Crystal, Symmetry, System, Method, Result
rhombohedral CdAlAsSe, R3m, carriers: electrons, "PBEsol, with HSE06's band energies", "electron mobility along the highest-mobility axis (full matrix elements) 1400 cm2/V·s; μe ⊥ c (tetragonal, trigonal or hexagonal) 1200 cm2/V·s; c-axis electron mobility (tetragonal, trigonal or hexagonal) 1400 cm2/V·s; electron mobility weighted by the density-of-states effective mass to the power 3/2 58 cm2/V·s; electron momentum scattering time 98 fs; n-type Seebeck coefficient magnitude predicted by that model for 10¹⁸ carriers/cm³ 200 uV/K"
zircon (ZrSiO4), -, carriers: electrons, "PBEsol, with HSE06's band energies", "electron mobility along the highest-mobility axis (full matrix elements) 7 cm2/V·s; μe ⊥ c (tetragonal, trigonal or hexagonal) 7 cm2/V·s; c-axis electron mobility (tetragonal, trigonal or hexagonal) 2 cm2/V·s; electron mobility weighted by the density-of-states effective mass to the power 3/2 170 cm2/V·s; electron momentum scattering time 9 fs; n-type Seebeck coefficient magnitude predicted by that model for 10¹⁸ carriers/cm³ 710 uV/K"
CsAuTe, Pmma, carriers: electrons, "PBEsol, with HSE06's band energies", electron mobility along the highest-mobility axis (full matrix elements) 170 cm2/V·s; electron mobility weighted by the density-of-states effective mass to the power 3/2 25 cm2/V·s; electron momentum scattering time 17 fs; n-type Seebeck coefficient magnitude predicted by that model for 10¹⁸ carriers/cm³ 400 uV/K; acoustic phonon contribution to electron resistivity (to the nearest 5%) 5 %; n-type density-of-states effective mass from HSE06 bands 0.43 m0
orthorhombic CuGa3P2Se2, Fmm2, carriers: electrons, "PBEsol, with HSE06's band energies", electron mobility along the highest-mobility axis (full matrix elements) 1000 cm2/V·s; n-type weighted mobility 86 cm2/V·s; electron momentum scattering time 110 fs; n-type Seebeck coefficient magnitude predicted by that model for 10¹⁸ carriers/cm³ 250 uV/K; acoustic phonon contribution to electron resistivity (to the nearest 5%) 10 %; n-type density-of-states effective mass from HSE06 bands 0.20 m0
monoclinic NaInCl4 (sodium indium chloride), P2/c, carriers: electrons, "PBEsol, with HSE06's band energies", electron mobility along the highest-mobility axis (full matrix elements) 25 cm2/V·s; electron mobility weighted by the density-of-states effective mass to the power 3/2 9 cm2/V·s; electron momentum scattering time 7 fs; n-type Seebeck coefficient magnitude predicted by that model for 10¹⁸ carriers/cm³ 380 uV/K; acoustic phonon contribution to electron resistivity (to the nearest 5%) 0.00 %; n-type density-of-states effective mass from HSE06 bands 0.52 m0
rhombohedral TlYS2 (thallium yttrium sulfide), R-3m, carriers: electrons, "PBEsol, with HSE06's band energies", "electron mobility along the highest-mobility axis (full matrix elements) 16 cm2/V·s; μe ⊥ c (tetragonal, trigonal or hexagonal) 12 cm2/V·s; c-axis electron mobility (tetragonal, trigonal or hexagonal) 16 cm2/V·s; electron mobility weighted by the density-of-states effective mass to the power 3/2 40 cm2/V·s; electron momentum scattering time 7 fs; n-type Seebeck coefficient magnitude predicted by that model for 10¹⁸ carriers/cm³ 550 uV/K"
tetragonal Ga2SiTe, I-42d, carriers: electrons, "PBEsol, with HSE06's band energies", "electron mobility along the highest-mobility axis (full matrix elements) 290 cm2/V·s; μe ⊥ c (tetragonal, trigonal or hexagonal) 290 cm2/V·s; c-axis electron mobility (tetragonal, trigonal or hexagonal) 100 cm2/V·s; electron mobility weighted by the density-of-states effective mass to the power 3/2 180 cm2/V·s; electron momentum scattering time 55 fs; n-type Seebeck coefficient magnitude predicted by that model for 10¹⁸ carriers/cm³ 450 uV/K"